VAlGe in P4/nmm by r2SCAN meta-GGA → EFG V<sub>zz</sub> (V) 2.18 ×10²¹ V/m², asymmetry parameter of the electric field gradient at V 0.00, absolute value of the nuclear quadrupole coupling constant of vanadium 2.74 MHz, highest nuclear quadrupole resonance frequency of vanadium 0.588 MHz, EFG V<sub>zz</sub> (Al) -2.52 ×10²¹ V/m², asymmetry parameter of the electric field gradient at Al 0.00
Ti4In2BN in P-3m1 by r2SCAN meta-GGA → Re(ε) at 633 nm 2.6, Im(ε) at 633 nm 19
La<sub>2</sub>Pt<sub>3</sub> in Fdd2 by r2SCAN meta-GGA → average QTAIM charge of La 1.54 e, average QTAIM charge of Pt -1.03 e
Mg<sub>6</sub>SeS<sub>5</sub> in C2/m by r2SCAN meta-GGA → compression modulus 77 GPa